Computed values

According to r²SCAN, tetragonal Ba1 Fe1 La1 Mn1 O6 (P4/nmm) has a volume of 12 Å^3/atom. At the GGA-PBE level, Ba2LaVO6 (Cmc21) shows a volume of 19 Å^3/atom. At the r²SCAN level, NaSrAgC4 (I4mm) shows a volume of 20 Å^3/atom. According to GGA-PBE, rhombohedral ordered CsKTe₀.₄Se₀.₆ (R3m) has a volume of 49 Å^3/atom. According to r²SCAN, orthorhombic ordered Hg₀.₅Cd₀.₅Sb (P2₁2₁2₁) has a volume of 30 Å^3/atom. According to r2SCAN+rVV10, monoclinic Fe2 Hg1 Se4 (Pc) has a volume of 25 Å^3/atom. At the r2SCAN+rVV10 level, tetragonal Cs1 O6 Os1 Te1 (P4₁22) shows a volume of 15 Å^3/atom. At the r2SCAN+rVV10 level, orthorhombic Ag1 Hg1 K1 Se1 Te1 (Cmc2₁) shows a volume of 30 Å^3/atom. At the r²SCAN level, Na6O(SO4)2 (Fm-3m) shows a volume of 13 Å^3/atom. According to r2SCAN+U, Mn3RhO6 (P1) has a volume of 10 Å^3/atom. At the r2SCAN+rVV10 level, monoclinic Ca1 Ir1 O6 Re1 (P2₁) shows a volume of 12 Å^3/atom. At the GGA-PBE level, tetragonal B1 La1 Os1 (P4/nmm) shows a volume of 22 Å^3/atom. At the r²SCAN level, monoclinic Cs3 O3 P1 S1 (P2₁/m) shows a volume of 25 Å^3/atom. At the GGA-PBE level, rhombohedral Cr1 Hf2 V3 (R-3m) shows a volume of 16 Å^3/atom. At the r²SCAN level, hexagonal Ba5 Rh5 Sn1 (P-6m2) shows a volume of 29 Å^3/atom. At the r²SCAN level, orthorhombic Co2 O10 Sr7 (Imm2) shows a volume of 15 Å^3/atom.